| Formula | Symmetry | Case | Functional | Density of states within about 0.4 eV of the Fermi level [states/eV per atom] |
|---|---|---|---|---|
| HfO$_{8}$Ti$_{2}$W | Cm | +3% [010] uniaxial strain | GGA-PBE | 0.326 |